We ran PBE on tetragonal GeSc<sub>2</sub>S<sub>4</sub> (I-4m2) and found that its mean electron effective mass is 0.48 electron masses.
We ran WC on monoclinic PbGeBr<sub>4</sub> (C2/m) (remark: doubtful) and found that its mean electron effective mass is 0.34 electron masses.
When SnGeO2 (Aem2) is calculated with LDA, the mean electron effective mass is 0.43 electron masses.
When trigonal MgBaNa<sub>2</sub>PNO<sub>8</sub> (P3) (uniaxial ε_[11-20] = +3.6%, ε<sub>⊥</sub> = 0) is calculated with PBE, the mean electron effective mass is 0.60 electron masses.
We ran PBEsol on monoclinic Zr<sub>3</sub>HfO<sub>8</sub> (Cm) and found that its mean electron effective mass is 2.38 electron masses.
When TiSnS4 (P3m1) (-2.25% uniaxial strain along [11-20]) is calculated with vdW-DF-C09 (remark: doubtful: the gap is so narrow that the bands may be inverted), the mean electron effective mass is 0.66 electron masses.
When rhombohedral Al<sub>4</sub>PAs<sub>3</sub> (R3m) is calculated with optB88-vdW, the mean electron effective mass is 0.33 electron masses.
We ran PBEsol on BaSrMoWO8 (I-4) (on the lattice of BaCaMoWO8) and found that its mean electron effective mass is 2.16 electron masses.
We ran optB88-vdW on SnMgO2 (P4mm) and found that its mean electron effective mass is 0.52 electron masses.
We ran PBEsol on hexagonal Ti<sub>3</sub>Si<sub>3</sub>N<sub>8</sub> (P-6) and found that its mean electron effective mass is 1.19 electron masses.
When orthorhombic HfZrPb<sub>2</sub>O<sub>6</sub> (Pmm2) is calculated with PBE, the mean electron effective mass is 0.32 electron masses.
When 2H-MoTe2 (P63/mmc) (+3.6% uniaxial strain along [1-100], other dimensions held) is calculated with rVV10 (remark: doubtful), the mean electron effective mass is 0.84 electron masses.
When trigonal GeSi<sub>3</sub>C<sub>4</sub> (P3m1) (uniaxial [0001] strain of +0.75%) is calculated with PBEsol, the mean electron effective mass is 0.35 electron masses.
When La2ScLuO6 (Pm) is calculated with PBE, the mean electron effective mass is 3.62 electron masses.
When a nanosheet of GaInSeTe is calculated with PBE, the mean electron effective mass is 0.15 electron masses.
We ran LDA on monoclinic Sc<sub>2</sub>SbFeO<sub>6</sub> (Cm) (remark: doubtful) and found that its mean electron effective mass is 4.43 electron masses.
We ran LDA on monoclinic HfZrO<sub>4</sub> (HZO) (P2<sub>1</sub>/m) (uniaxial [100] strain of -1%) and found that its mean electron effective mass is 0.78 electron masses.
When orthorhombic Ti<sub>2</sub>ZrBa<sub>3</sub>O<sub>9</sub> (Cmmm) (uniaxial [100] strain of +1.6%) is calculated with PBE (remark: doubtful: the result may have an error that comes from the set-up or the analysis), the mean electron effective mass is 0.67 electron masses.
When a nanosheet of GaTe (gallium telluride) (+1% in-plane biaxial strain) is calculated with PBEsol, the mean electron effective mass is 0.27 electron masses.
When Ga2S2Te (I41md) is calculated with PBEsol, the mean electron effective mass is 0.37 electron masses.
When trigonal GaB<sub>2</sub>N<sub>2</sub>P (P3m1) (constrained to the AlB<sub>2</sub>N<sub>2</sub>P lattice) is calculated with r2SCAN, the mean electron effective mass is 0.41 electron masses.
We ran PBEsol on LaLuAl2O6 (P4/mmm) and found that its mean electron effective mass is 0.51 electron masses.
We ran r2SCAN on SnGe2Si3N8 (Pm) (at 10 GPa) and found that its mean electron effective mass is 0.41 electron masses.
When rhombohedral SnZn<sub>2</sub>GeO<sub>6</sub> (R3) is calculated with LDA, the mean electron effective mass is 0.20 electron masses.
We ran r2SCAN on MgCd3S2Se2 (Amm2) (+2.4% biaxial strain in the (010) plane) and found that its mean electron effective mass is 0.15 electron masses.
When Ga3AlN4 (Cm) (+3% biaxial strain in the (100) plane) is calculated with LDA, the mean electron effective mass is 0.20 electron masses.
We ran PBEsol on trigonal ZnCdCaO<sub>3</sub> (P3m1) and found that its mean electron effective mass is 0.20 electron masses.
When Mn2SnMoO7 (Cm) is calculated with LDA (remark: doubtful: the gap is so narrow that the bands may be inverted), the mean electron effective mass is 1.55 electron masses.
We ran r2SCAN on HgBe7Te8 (Pm) and found that its mean electron effective mass is 0.27 electron masses.
We ran GFN1-xTB (tight binding) on monoclinic MoWS<sub>3</sub>Se (Cm) ((100) biaxial strain, ε = -0.75%) (remark: doubtful: it relaxed to a cell whose proportions differ from the given one's by over 8%) and found that its mean electron effective mass is 0.98 electron masses.
We ran PBEsol on rhombohedral Sc<sub>3</sub>GaZn<sub>2</sub>O<sub>8</sub> (R-3m) and found that its mean electron effective mass is 0.32 electron masses.
When monoclinic B<sub>3</sub>NPAs (Cm) is calculated with GFN1-xTB (tight binding), the mean electron effective mass is 0.38 electron masses.